Computed values

At the PET-OMat-S (machine-learned potential) level, Ta2Ru (space group C2/m) (-2.4% uniaxial strain along [100]) shows an E_strain of 6.121 meV/atom and a uniaxial stress (+ tensile, − compressive) of -4.892 GPa. At the PET-OMat-S (machine-learned potential) level, Nb₅Ag₂ (space group I4/mmm) (biaxial ε_∥ = -1.2%, (110) plane) shows an E_strain of 2.877 meV/atom and a mean biaxial stress (tension positive) of -2.179 GPa. At the rMS-RPBEl level, cubic Hf₃N₄ (space group I-43d) (+3% (110) biaxial strain, out-of-plane dimension fixed) shows an E_strain of 23.24 meV/atom and a mean biaxial stress (tension positive) of 10.12 GPa. At the r2SCAN level, CaGa₄O₇ (space group C2/c) (sheared by +3% between the [100] and [010] axes) shows an E_strain of 0.891 meV/atom and a tangential stress of 0.645 GPa. At the r2SCAN level, Ge₆SnSi₃C₆ (space group Pm) (biaxial ε_∥ = +2%, (001) plane) (remark: doubtful: two programs disagree under PBEsol) shows an E_strain of 12.18 meV/atom. According to optB88-vdW, CsRbPtH4 (space group I-4m2) (+1% uniaxial strain along [100]) has an E_strain of 0.061 meV/atom and a uniaxial stress (+ tensile, − compressive) of 0.091 GPa. At the PET-OMat-S (machine-learned potential) level, rock-salt GaN (space group Fm-3m) (-1.5% biaxial strain in the (110) plane) shows an E_strain of 6.798 meV/atom and a mean biaxial stress (tension positive) of -7.543 GPa. At the PBEsol level, RuRhCo6 (space group Pmm2) (+1% biaxial strain in the (001) plane) (remark: doubtful) shows an E_strain of 3.019 meV/atom.